Computed values

r2SCAN+D3(BJ)-ATM gives Ba3W2O9 (R-3c) a calculated maximum gap around the Fermi energy of 3.937 eV and a calculated ε(lowest unoccupied) − ε(highest occupied) of 3.937 eV.